Calculated properties

At the LDA level, CoAg4Cu5 (P3m1) shows a DOS near E_F (about ±0.2 eV) of 0.491 states/eV per atom, a degree of spin polarisation around E_F of -35.30 % and a largest single-site spin moment (m_max) of 1.597 Bohr magnetons.

At the PBEsol+SOC level, CoTa (P4/nmm) (on the lattice of TaRh) shows a DOS near E_F (about ±0.2 eV) of 1.464 states/eV per atom, a largest single-site spin moment (m_max) of 1.037 Bohr magnetons and a largest magnitude of the atomic orbital moment μ_L of 0.107 Bohr magnetons.

According to revTPSS, Sc3Ag2In (P4/mmm) has a DOS near E_F (about ±0.2 eV) of 0.851 states/eV per atom.

According to PBEsol, Si3Ta2 (C2/m) has a DOS near E_F (about ±0.2 eV) of 0.233 states/eV per atom.

According to LDA, Ga3SnY4 (Pmm2) has a DOS near E_F (about ±0.2 eV) of 0.791 states/eV per atom.

According to HSEsol, SbZn2Zr (I-4m2) has a DOS near E_F (about ±0.2 eV) of 0.280 states/eV per atom and an avg. Fermi velocity v_F of 6.377 10⁵ m/s.

At the r2SCAN level, Al2CoMnPd2Ti2 (P-4m2) shows a DOS near E_F (about ±0.2 eV) of 0.374 states/eV per atom and a degree of spin polarisation around E_F of 19.11 %.

According to WC, Mg5Zr4 (I4/mmm) has a DOS near E_F (about ±0.2 eV) of 0.723 states/eV per atom.